[LC-ωPBE-D3(BJ)/SMD//B3LYP-D4] the aqueous oxidation of the Si-H bond of Si(GeH3)2(SiH3)-H (a cluster model of SiGe) by HO2⁻, 3 further explicit waters, etchant at 1 mol/L, multistep oxidation (remark: this method missed its lab check; the change with temperature is unreliable): per-bond log10 TST rate (rate in s⁻¹) for 1 M etchant at T = 80 °C = -6.7
[r²SCAN] F_O in amorphous In-Ga oxide (In:Ga = 1:2), at an O site originally bonded to Ga at 1.94 Å, Ga at 1.97 Å, In at 2.19 Å, Fermi level at the conduction band minimum, against ½F2 and ½O2 (remark: a learned potential made the glass; not checked against measurements; one site in one model): ΔE_f (charge +1) = -1.45 eV
[RPBE on r²SCAN geometries] intermetallic NiAl (#221), nickel on an aluminum site at an antiphase domain boundary lying on (112), with a shift of 1/2[11-1] (remark: not checked against measurements): ΔE_seg (site adjacent to the fault plane, nearest position, negative = segregation favored) = -0.524 eV
[r²SCAN] amorphous indium gallium zinc oxide with an atomic ratio of In:Ga:Zn = 2:1:2, O atom (bonded to 1 In, 1 Ga and 2 Zn; 2.90 Å from the defect) (the lower in coupling of 2 such) at an O vacancy (charge 0; the missing O was bonded to 1 In, 1 Ga and 1 Zn; nearest metals Ga at 1.5 Å, Zn at 1.6 Å, In at 2.2 Å, Zn at 3.3 Å and Zn at 3.4 Å) (remark: such values missed their lab check; a learned potential made the glass): ¹⁷O quadrupole coupling constant (C_Q) = 2.00 MHz, quadrupolar asymmetry = 0.81
[rev-vdW-DF2] reaction Ti(CH3)2(Cp)* → Ti(CH3)(Cp)* + CH3* on N/Ti-terminated TiN(100) (remark: this method puts whole depositions too far uphill): ΔE_r (each adsorbed species calculated separately) = 0.66 eV
[r²SCAN+rVV10] amorphous Al₂O₃ with 7.2 OH/nm², reaction O-H* + SiHCl3 → O-SiHCl2* + HCl, 1.11 nm² cell (remark: one patch of a glass that a learned potential made; other bonds change too; the slab has a lower form): d_TS(H–Cl) of the bond formed in the reaction = 2.01 Å, d_TS(Si–O) of the bond formed in the reaction = 1.70 Å, O–H separation at the saddle point for the bond that breaks = 1.01 Å, Si–Cl separation at the saddle point for the bond that breaks = 2.62 Å, lower bound on the magnitude of the imaginary vibrational frequency at the transition state = 123 cm⁻¹, zero-point energy of the transition state less that of the separated reactants = 0.06 eV
[rev-vdW-DF2] N(CH₃)₃* on AlF-precovered Rh(111), 11.9 AlF nm⁻², 1.01 nm² cell (remark: the search may have missed a lower arrangement of the layer): length of the C–N bond in the adsorbed state = 1.46 Å
[HSE06 on r²SCAN geometries] AlN (P63mc), ordered alloy with Y on 1 of 2 Al sites, wurtzite structure, neutral AlYN2 cell of symmetry P3m1, Y fills whole (0001) planes, in shear on (10-10) along [-12-10], other stresses relaxed (remark: not checked against measurements; earlier instabilities weren't tested): estimated ideal shear strength (ISS) at the peak strain from r2SCAN = 5.42 GPa